r²SCAN+rVV10 run on perovskite-type LaLuO3, biaxially strained (001) film, ε = -1%, space group P21/m (remark: not checked against measurements) finished: mean La–X distance (X = bonded atom) = 2.480 Å, shortest nearest-neighbour bond length at La sites = 2.357 Å, effective coordination number of La = 5.9, maximum La displacement from the ideal position = 0.30 Å, mean Lu–X distance (X = bonded atom) = 2.179 Å, shortest nearest-neighbour bond length at Lu sites = 2.158 Å
r²SCAN+rVV10 run on perovskite-type LaErO3, cell and ions fully relaxed at 0 GPa, Pnma (remark: not checked against measurements) finished: mean La–X distance (X = bonded atom) = 2.469 Å, shortest nearest-neighbour bond length at La sites = 2.362 Å, effective coordination number of La = 5.5, maximum La displacement from the ideal position = 0.31 Å, mean Er–X distance (X = bonded atom) = 2.228 Å, shortest nearest-neighbour bond length at Er sites = 2.213 Å
r²SCAN+rVV10 run on 4-layer hexagonal (4H) form of LaGaO3, stress-free, space group Cc (remark: not checked against measurements; the 4H hexagonal cell's phonons weren't tested) finished: mean La–X distance (X = bonded atom) = 2.581 Å, effective coordination number of La = 7.7, mean Ga–X distance (X = bonded atom) = 1.971 Å, effective coordination number of Ga = 5.9
r²SCAN+rVV10 run on perovskite-type LaScO3, biaxially strained (111) film, ε = -2%, space group P21/c (remark: not checked against measurements) finished: mean La–X distance (X = bonded atom) = 2.506 Å, shortest nearest-neighbour bond length at La sites = 2.361 Å, effective coordination number of La = 6.7, maximum La displacement from the ideal position = 0.27 Å, mean Sc–X distance (X = bonded atom) = 2.083 Å, shortest nearest-neighbour bond length at Sc sites = 2.070 Å
r²SCAN+rVV10 run on (La, Na) co-doped Ruddlesden-Popper Sr2TiO4 (2 La and 2 Na on Sr sites per 4 formula units), lowest arrangement found, stress-free, space group Cmm2 (remark: not checked against measurements) finished: mean La–X distance (X = bonded atom) = 2.563 Å, shortest nearest-neighbour bond length at La sites = 2.394 Å, effective coordination number of La = 8, maximum La displacement from the ideal position = 0.07 Å, mean Na–X distance (X = bonded atom) = 2.647 Å, shortest nearest-neighbour bond length at Na sites = 2.404 Å
r²SCAN+rVV10 run on La-doped brookite TiO2 (2 La on Ti sites and 1 oxygen vacancy per 8 f.u.), most stable configuration found, fully relaxed cell, P1 symmetry (remark: not checked against measurements; the brookite cell is probably only metastable; the brookite cell is partly reconstructed; the brookite cell's phonons weren't tested) finished: mean La–X distance (X = bonded atom) = 2.436 Å, effective coordination number of La = 6.7, mean Ti–X distance (X = bonded atom) = 1.926 Å, effective coordination number of Ti = 5.2
r²SCAN+rVV10 run on perovskite SrTiO3 with 2 La for Sr and 2 Al for Ti in 8 formula units, one quasi-random cell, stress-free, space group Amm2 (remark: not checked against measurements) finished: mean La–X distance (X = bonded atom) = 2.647 Å, shortest nearest-neighbour bond length at La sites = 2.503 Å, effective coordination number of La = 10.8, maximum La displacement from the ideal position = 0.14 Å, mean Sr–X distance (X = bonded atom) = 2.712 Å, shortest nearest-neighbour bond length at Sr sites = 2.563 Å